At the r²SCAN+rVV10 level, a bilayer of ZrSSe (Se-Zr-S from the bottom) on GaSe sliding from AbbA BaC to AbbA CbA stacking (anion positions in capital letters, lowest plane first, strained to remove the lattice mismatch) (remark: not checked against measurements) shows an interlayer binding energy (in AbbA CbA stacking) of 16.40 meV/Å², a barrier to slide out of AbbA CbA stacking of 21.03 meV per unit cell, a sliding barrier per area (out of AbbA CbA stacking) of 1.734 meV/Å² and an Eb for sliding from AbbA BaC stacking of 8.21 meV per unit cell.